Computed values

We ran harmonic transition-state theory on optB88-vdW//rev-vdW-DF2 on the reaction NH2* + O* → NH* + OH* on Si-terminated C54-TiSi2(111) (remark: the same calculation in rev-vdW-DF2 missed its lab check on barriers; the surface itself rearranges) and found that its log10 of the forward rate constant in s⁻¹ (200 °C, per site at unit coverages) is 4.6, its log10 of the forward rate constant in s⁻¹ (300 °C, per site at unit coverages) is 6.0, its log10 of the forward rate constant in s⁻¹ (400 °C, per site at unit coverages) is 7.0 and its log10 of the backward rate constant in s⁻¹ (300 °C, per site at unit coverages) is 10.8.
When the reaction (CH3)3CN* → CH3C(CH2)(CH3)N* + H* on Mo(110) precovered with 7.1 Cl per nm² (1.12 nm² cell) is calculated with harmonic transition-state theory on RPBE//rev-vdW-DF2 (remark: the layer rearranges into a higher form than its reference, and a lower one may exist), the log10 of the forward rate constant in s⁻¹ (200 °C) is 2.4, the log10 of the forward rate constant in s⁻¹ (300 °C) is 4.2, the log10 of the forward rate constant in s⁻¹ (400 °C) is 5.4 and the log10 of the backward rate constant in s⁻¹ (300 °C, per site at unit coverages) is 9.7.
When the surface reaction CCH2CH2C(ads) + O(ads) → CCH2CHC(ads) + OH(ads) on Ru(0001) is calculated with harmonic transition-state theory on rev-vdW-DF2 (remark: this method missed its lab check on barriers), the log10 of the forward rate constant in s⁻¹ (200 °C, per site at unit coverages) is -2.2, the log10 of the forward rate constant in s⁻¹ (300 °C, per site at unit coverages) is 0.4, the log10 of the forward rate constant in s⁻¹ (400 °C, per site at unit coverages) is 2.2 and the log10 of the backward rate constant in s⁻¹ (300 °C, per site at unit coverages) is 4.6.
When the ALD surface step Al(N(CH3)2)F2* → AlF2* + N(CH3)2* on the Al/Rh-terminated RhAl(110) slab is calculated with harmonic transition-state theory on rev-vdW-DF2 (remark: this method missed its lab check on barriers), the log10 of the forward rate constant in s⁻¹ (200 °C) is 5.1, the log10 of the forward rate constant in s⁻¹ (300 °C) is 6.5, the log10 of the forward rate constant in s⁻¹ (400 °C) is 7.5, the log10 of the backward rate constant in s⁻¹ (300 °C, per site at unit coverages) is 9.4 and the log10 of the reaction probability per collision from the gas (300 °C) is 0.0.